{"formula": "GeO2/Ge(001) stack", "case": "interstitial H (charge -1; 5.0 Å into the Ge from the interface; nearest its centre are H at 0.0 Å, Ge at 1.6 Å and Ge at 2.5 Å) in a stack", "xc": "PBEsol on HSE06 geometries", "remark": "atoms' shifts narrowly missed their lab check; one small model of the interface", "defect-induced Ge 2p core-level binding energy shift (initial-state approximation, mean of 5 atoms at 4.6 Å from the defect centre) [eV]": -0.16, "defect-induced initial-state Ge 2p core-level shift for one atom 4.7 Å from the defect center [eV]": -0.17}